Calculated properties

## amorphous InGaZnO4 of low density (5.24 g/cm³), O atom (bonded to 1 In, 1 Ga and 1 Zn at 1.85 to 2.07 Å), defect-free, quenched sample 2
LAK on r²SCAN geometries results
remark: such values missed their lab check; a learned potential made the glass
quadrupole coupling C_Q of ¹⁷O: 4.02 MHz